First-principles data

We ran PBEsol on the (11-20) face of Cd₂AsBr (P3m1) (6.7 Å film) and found that its ionization potential (IP) is 5.31 eV.
When a sheet of GeAsSe (Pnna) (2 layers) is calculated with LDA, the ionization potential (IP) is 5.79 eV.
We ran MS2 on a sheet of GaTe and found that its ionization potential (IP) is 5.50 eV.
We ran rVV10 on a sheet of MoSTe (R3m) (1 layer) (remark: doubtful) and found that its ionization potential (IP) is 5.97 eV.
When a sheet of PbSn3O4 (Pmm2) (2 layers) is calculated with PBE+D3(BJ) (remark: doubtful), the ionization potential (IP) is 4.93 eV.
We ran PBEsol on the (100) surface of HfO2 (P42/nmc) (3.6 Å film) and found that its ionization potential (IP) is 6.13 eV.
When the (11-20) face of GaAlPSb (P3m1) (4.1 Å film) is calculated with revPBE, the ionization potential (IP) is 5.36 eV.
When the (11-20) face of TiO₂ (P6₂22) (12.4 Å film) is calculated with PBEsol, the ionization potential (IP) is 7.32 eV. Experimentally, TiO2 (phase not stated) has an ionisation energy of 7.3 eV.